Simulation summary

Ca7Mg5Te4O24 in R3 was studied in r2SCAN, for one domain at 0 K, where its size of the longitudinal piezoelectric coefficient d along c equals 20.4 pC/N.
ScO(OH) in R3m was studied in r2SCAN, static, by perturbation theory, where its powder-averaged static d equals 3.77 pm/V and its largest static d for like polarisations equals 6.14 pm/V.
K5Ti3O6F5 in P2_1 was studied in r2SCAN+rVV10, where its least principal strain coefficient in a field along the polar axis equals -5.0 pC/N, its largest coupling of a shear thickness vibration equals 80.2 %, its largest transverse coefficient e31,f of a clamped film equals 5.34 C/m² and its largest harvesting figure e31,f²/ε equals 64.1 GPa.
Within DD-RSH-CAM with spin-orbit coupling, BaBr2 in P-6 is found to have a theoretical excess of the least direct gap over the band gap by DD-RSH-CAM of 0.00 eV.
AgCuSe2 in P-4m2 was studied in r2SCAN, where its theoretical band gap equals 0.0 eV.
Within a symmetry test for polarity (on r2SCAN+rVV10's structure), NbS2BrCl in P-1 is found to have an ideal switching field of 0.0 MV/cm.
AsTeI in C2/m was studied in r2SCAN+D4, where its magnetic moment equals 0.0 μB/atom.
TaVH4 in R-3m was studied in r2SCAN, where its formation energy equals -0.2 eV/atom.
Within r2SCAN, Cu3PaS4 in P-43m is found to have a formation energy of -0.5 eV/atom.
Within r2SCAN, TbCuS2 in P2_1/c (remark: 4f moments left out) is found to have a magnetic moment of 0.0 μB/atom.
KBaNb2N4 in P4mm was studied in r2SCAN, where its formation energy equals -1.1 eV/atom.
ZrF4 in P2_1/c was studied in r2SCAN (remark: without LO-TO splitting), where its highest zone-center phonon equals 650 cm-1.
Sr2Cd in I4/mmm was studied in PBEsol with the coupling to phonons, where its Sommerfeld coefficient γ equals 6.32 mJ/(mol K²).
Within the Bethe-Salpeter equation (on r2SCAN's bands), CaI2·H2O in Imm2 (gap: HSE06) is found to have a binding energy of the lowest singlet exciton by the Bethe-Salpeter equation of 0.483 eV.
Within HSE06, Na2ZnSnSe4 in I-4 is found to have a theoretical band gap of 2.3 eV.
Within r2SCAN, of the electrons alone, LaBr4O2(ClO2) in P1 is found to have a birefringence of 1.022 and a refractive index of 2.183.